| crystal | symmetry | system | theory | remark | migration barrier for interstitial Cu along the easiest path, by HSE06 [eV] |
|---|---|---|---|---|---|
| 8H-SiC | P63mc | - | HSE06 (on a learned potential's structures, which DFT didn't relax again where its forces were small, with any size correction from that potential's own relaxations, and in HSE06's lattice) | - | 1.66 |
| WSiO4 | Cmcm, orthorhombic | ion: Cu, by: interstitial, directions: 1 | a search for hops corrected in HSE06 (with a learned potential, which alone relaxed some or all structures) | here with no correction for the supercell's size | 2.14 |
| BiO2 | C2/c, monoclinic | ion: Cu, by: interstitial, directions: 1 | a search for hops corrected in HSE06 (with a learned potential, which alone relaxed some or all structures) | here with no correction for the supercell's size | 0.46 |
| RhAl2GaO6 | R3, rhombohedral | ion: Cu, by: interstitial, directions: 1 | HSE06 (on a learned potential's structures, which DFT didn't relax again where its forces were small, with any size correction from that potential's own relaxations, and in HSE06's lattice) | - | 1.53 |
| VB2O4 | C2/c, monoclinic | - | HSE06 (on a learned potential's structures, which DFT didn't relax again where its forces were small, with any size correction from that potential's own relaxations, and in HSE06's lattice) | - | 0.14 |
| Cr2Sr5O7 | Immm, orthorhombic | ion: Cu, by: interstitial, directions: 1 | a search for hops corrected in HSE06 (with a learned potential, which alone relaxed some or all structures) | here with no correction for the supercell's size | 0.58 |
| V3(PO4)2 | Cmce | ion: Cu, by: interstitial, directions: 1 | HSE06 (on a learned potential's structures, which DFT didn't relax again where its forces were small, with any size correction from that potential's own relaxations, and in HSE06's lattice) | here with no correction for the supercell's size | 1.13 |
| GaCrV2O6 | R3 | ion: Cu, by: interstitial, directions: 1 | HSE06 (on a learned potential's structures, which DFT didn't relax again where its forces were small, with any size correction from that potential's own relaxations, and in HSE06's lattice) | here with no correction for the supercell's size | 2.19 |